First-principles data

compound  case  method  remark  estimated outward translational kinetic energy of emitted AlBr far from the surface, given a recoil of 2.963 eV [eV]  estimated outward translational kinetic energy of emitted AlBr far from the surface, given a recoil of 3.126 eV [eV]  estimated outward translational kinetic energy of emitted AlBr far from the surface, given a recoil of 3.789 eV [eV]
initially clean Al(111) with 1.2 Br atoms added per nm²  recoil ejection of AlBr from the surface, center-of-mass impulse on AlBr along the outward normal, with its Al atom 2.37 Å below the highest atom and 6 Al-Al bonds to the substrate, cell area 0.83 nm², T = 0 K  r²SCAN molecular dynamics  not checked against measurements  0.09  0.24  0.91